DFT results

- Y2PbTe4 (C2/m), (001) surface, 20.4 Å film: PBEsol theoretical band-gap energy 0.45 eV